Calculated properties

| compound | symmetry | theory | remark | calculated energy difference ΔE_g between the smallest direct and fundamental band gaps in TASK [eV] |
|---|---|---|---|---|
| Ba3TiTa4O15 | No. 7 | TASK | - | 0.35 |
| Sr4GeN4 | P21/c | TASK | - | 0.07 |
| orthorhombic lanthanum gallium oxide | No. 62 | TASK | - | 0.11 |
| AgIn(SeO4)2 | C2/m | TASK | - | 0.16 |
| alpha-lithium aluminium oxide | - | TASK | - | 0.12 |
| AgAsO2 | Pna21 | TASK | - | 0.00 |
| ZrSnO4 | P2/c | TASK | - | 0.19 |
| 1T-PtS2 | P-3m1 | TASK | - | 0.46 |
| N3SO2F | P212121 | TASK | - | 0.03 |
| GaSI | No. 88 | TASK | - | 0.07 |
| Li2WS4 | I-42m | TASK | - | 0.30 |
| BaMg3GeN4 | No. 8 | TASK | - | 0.00 |
| aluminium monosulfide | No. 194 | TASK | - | 0.96 |
| orthorhombic SiP | Cmc21 | TASK | - | 0.11 |
| Mg3Hg2Se5 | Imm2 | TASK | - | 0.00 |
| M'-type lutetium orthotantalate | - | TASK | - | 0.31 |
| CaNd2ZrN4 | No. 42 | TASK | 4f levels left out | 0.00 |
| Ca2PtN2 | No. 71 | TASK | - | 0.82 |
| Sr10(PO4)6S | P-3 | TASK | - | 0.00 |
| SrIn2As2 | R-3m | TASK | - | 0.00 |
| CaTi2O5 | No. 55 | TASK | - | 0.02 |
| Hf3GeO8 | No. 121 | TASK | - | 0.12 |
| Li2In2SiS6 | No. 9 | TASK | - | 0.00 |
| NaAlS2 | No. 122 | TASK | - | 0.00 |
| defect chalcopyrite zinc gallium sulfide | - | TASK | - | 0.00 |
| half-Heusler ScAuSn | - | TASK | - | 1.18 |
| Cd3BeTe4 | No. 215 | TASK | - | 0.00 |
| AgSbSe | Pnma | TASK | - | 0.00 |
| SrMg2N2 | No. 164 | TASK | - | 0.32 |
| Na2Zn2O3 | P21/c | TASK | - | 0.00 |
| rhombohedral YOF | R-3m | TASK | - | 0.00 |
| Rb2PtC2 | No. 164 | TASK | - | 0.00 |